Task: estimate the OFR2 result for Hf2Mn3Fe (R-3m).
Answer: electronic density of states near the Fermi level (within about 0.2 eV) 0.784 states/eV per atom, spin polarisation in the vicinity of the Fermi level 25.35 % and largest on-site spin moment 1.696 μ_B

Q: What does HSE06 give for ScPd2Al3 (P6/mmm) (remark: without LO-TO splitting)?
A: The maximum zone-center phonon frequency (no LO-TO splitting) is 491 cm^-1.

Q: What does MACE-MPA-0 (machine-learned potential) give for Fe5Ni3 (Cmmm)?
A: The cell volume per atom is 12 A^3/atom.

Q: What does rMS-RPBEl give for YReNi4 (F-43m)?
A: The computed E_gap is 0.0 eV.

Task: estimate the LDA result for GaAsO3 (R3m) (remark: without LO-TO splitting).
Answer: maximum zone-center phonon frequency (no LO-TO splitting) 765 cm^-1

Task: estimate the r2SCAN result for KO (Cmce) (-0.75% strain applied along the [100] axis) (remark: doubtful).
Answer: mh* (harmonic average over directions) 4.020 m₀

Q: What does r2SCAN give for Sn2ZrSe5Te (P3m1) (on the lattice of Sn2TiSe5Te)?
A: The electronic density of states near the Fermi level (within about 0.2 eV) is 0.147 states/eV per atom.

Task: estimate the SevenNet-l3i5 (machine-learned potential) result for CuCdAlS3 (Cm).
Answer: lowest q = 0 optical phonon frequency ν_opt (minus sign if imaginary) 60.02 cm^-1